Computed values

* orthorhombic Ca₅Cu (space group Pmma): DFT (r2SCAN) d(log moment)/d(log volume) -0.40, inverse volume compressibility 19.9 GPa
* tetragonal NiPd₆Zn (space group P4/mmm): DFT (r2SCAN) d(log moment)/d(log volume) 1.94, inverse volume compressibility 175 GPa
* tetragonal Zr₂Co₂Sn (space group P4/mbm): DFT (r2SCAN) d(log moment)/d(log volume) 1.12, inverse volume compressibility 131 GPa
* orthorhombic Co₁₃Ga₃ (space group Amm2): DFT (r2SCAN) d(log moment)/d(log volume) 0.51, inverse volume compressibility 185 GPa
* tetragonal Ti₂NiIr₂CuAl₂ (space group P4̄m2): DFT (r2SCAN) d(log moment)/d(log volume) 0.70, inverse volume compressibility 202 GPa
* LaYAuZn (space group P4mm): DFT (r2SCAN) d(log moment)/d(log volume) 2.11, inverse volume compressibility 67.6 GPa
* orthorhombic Y₆AgAl₂ (space group Immm): DFT (r2SCAN) d(log moment)/d(log volume) 0.41, inverse volume compressibility 52.0 GPa
* Ti3Mn (space group P4/mmm): DFT (r2SCAN) d(log moment)/d(log volume) 3.04, inverse volume compressibility 127 GPa